First-principles data

Q: What does r²SCAN give for Cu substituting for Ni in tetragonal NbNi2Si2 (I4/mmm, no. 139) (1/10 substitution)?
A: The density of states within about 0.4 eV of the Fermi energy is 0.471 states/eV per atom.

Q: What does r2SCAN+SOC give for orthorhombic La2CuO4?
A: The density of states within about 0.4 eV of the Fermi energy is 0.139 states/eV per atom.

Task: estimate the HSE06 result for neutral Si on the Ge site (site 1 of 3) in orthorhombic Ge3Si6C (Imm2, no. 44) (50-atom supercell) (remark: doubtful: the average over energy may be far from the value at the Fermi level itself, and can even change the other way).
Answer: density of states within about 0.4 eV of the Fermi energy 0.024 states/eV per atom

Q: What does TM give for neutral Te on the Sc site (site 2 of 2) in monoclinic Sc3AsTe2 (C2/c, no. 15) (vs. pure elements, 36 atoms/cell) (remark: doubtful: it includes the strain energy of another functional's geometry)?
A: The formation energy E_f is 2.67 eV.

Q: What does PBEsol give for As substituting for P in triclinic ZnFePO5 (P-1, no. 2) (1/4 substitution)?
A: The lattice parameter a is 5.494 angstrom, the lattice parameter b is 5.494 angstrom, the c is 6.914 angstrom, the mean distance between the dopant and its 4 nearest neighbours is 1.708 angstrom and the volumetric strain based on volume per atom is 1.588 %.

Q: What does PBEsol give for tetragonal Ag2CuInS4 (I-4, no. 82) (remark: without LO-TO splitting)?
A: The highest optical phonon frequency at Γ is 313 1/cm.

Q: What does MS-PBEl give for monoclinic Ca2YAgSe4 (P2/m, no. 10)?
A: The formation energy from the elements is -1.60 eV atom⁻¹.

Task: estimate the r²SCAN result for Rb substituting for K in trigonal KNaPH (P3m1, no. 156) (1/18 substitution).
Answer: lattice parameter a 4.971 angstrom, c 4.332 angstrom, mean distance between the dopant and its 3 nearest neighbours 3.005 angstrom and volumetric strain based on volume per atom 0.455 %

Task: estimate the HSEsol result for the (001) face of orthorhombic V3B3C (Cmcm, no. 63) (4.4-Å-thick slab).
Answer: work function φ 4.61 eV

Q: What does PET-OMat-S (machine-learned potential) give for tetragonal Ti3ZnAl2 (P4/mmm, no. 123)?
A: The Voigt–Reuss–Hill shear modulus is 54.83 GPa, the Young's modulus (Voigt–Reuss–Hill average) is 140.3 GPa, the C11 is 158.5 GPa, the C12 is 70.10 GPa, the C13 is 88.40 GPa and the C33 is 142.9 GPa.

Task: estimate the HISS result for Ba substituting for Ca in monoclinic CaY2ZrAs4 (P2/m, no. 10) (1/4 substitution).
Answer: density of states within about 0.4 eV of the Fermi energy 0.087 states/eV per atom

Q: What does BEEF-vdW give for a neutral Sr interstitial in Sr2MgAu3Al4 (P-4m2) (30-atom cell)?
A: The density of states within about 0.4 eV of the Fermi energy is 0.441 states/eV per atom.

Task: estimate the AM05 result for a neutral Cu-on-As antisite in CuIn3As2Se2 (P-4m2) (32-atom cell, from the pure elements) (remark: doubtful: it includes the strain energy of another functional's geometry).
Answer: formation energy E_f 2.83 eV

Q: What does rev-vdW-DF2 give for neutral Ag on the Ga site in rhombohedral Ba4Ag2Ga (R-3m, no. 166) (vs. pure elements, 28 atoms/cell) (remark: doubtful: it includes the strain energy of another functional's geometry)?
A: The formation energy E_f is 0.32 eV.

Task: estimate the rev-vdW-DF2 result for an isolated sheet of monoclinic Hf2ZrNbS8 (Pm, no. 6) (1-layer).
Answer: density of states within about 0.2 eV of the Fermi energy 0.353 states/eV per atom

Q: What does r²SCAN give for Al substituting for Si (site 5 of 7) in rhombohedral GeSi15 (R3, no. 146) (1/30 substitution)?
A: The substitutional energy is 0.40 eV.

Task: estimate the PBEsol+SOC result for Nb substituting for Cd in zinc-blende CdTe (F-43m) (25% Nb) (remark: doubtful: the moment doesn't fit the electron count, so bands are partly filled on this k-mesh).
Answer: total magnetic moment per cell 2.777 Bohr magnetons and maximum local spin moment 1.593 Bohr magnetons

Task: estimate the PBEsol result for the (010) face of orthorhombic MnFe3Co2 (Cmmm, no. 65) (6.0-Å-thick slab).
Answer: γ_surf 2.77 J m⁻²

Task: estimate the r²SCAN result for a neutral O-site vacancy (site 1 of 10) in triclinic Ta3NbO10 (P1, no. 1) (vs. pure elements, 28 atoms/cell).
Answer: formation energy E_f 6.58 eV

Task: estimate the PBEsol result for monoclinic Hf2IrPd (C2/m, no. 12).
Answer: V/N 17.9 Å3/atom

Task: estimate the r²SCAN result for Lu substituting for Ti in α-PbO2-type TiO2 (1/16 substitution) (remark: doubtful: the moment doesn't fit the electron count, so bands are partly filled on this k-mesh).
Answer: total magnetic moment per cell 0.847 Bohr magnetons and maximum local spin moment 0.071 Bohr magnetons

Q: What does HISS give for an isolated sheet of LiCN4H2O?
A: The electron affinity χ is 0.66 eV.

Q: What does B1WC give for monoclinic YInSe2S (Cm, no. 8)?
A: The theoretical Eg is 1.33 eV.

Q: What does r²SCAN give for tetragonal Hf4AlP (P4/mcc, no. 124)?
A: The lattice parameter a is 6.536 angstrom, the c is 5.290 angstrom, the crystallographic density Dx is 11.34 g/cm^3, the mean distance to the closest neighbouring atom is 2.706 angstrom and the shortest interatomic distance is 2.645 angstrom.